Within DFT (r2SCAN), KAu3S2 in C2/m (+2.25% uniaxial strain along [001]) is found to have a mean electron effective mass of 0.38 m_e.
Ba2ZrTiS6 in P-3m1 (-2.4% biaxial strain in the (11-20) plane) was studied in DFT-PBEsol, where its energy relative to the unstrained cell equals 8.637 meV/atom and its mean in-plane stress, positive in tension equals -2.382 GPa.
Within GFN1-xTB (tight binding), B6N5As in R32 (remark: without LO-TO splitting) is found to have a highest zone-center phonon frequency of 1385 cm-1.
NaPb5 in P-421m was studied in LDA (VWN), where its density of states within about 0.4 eV of the Fermi level equals 0.422 states/eV per atom.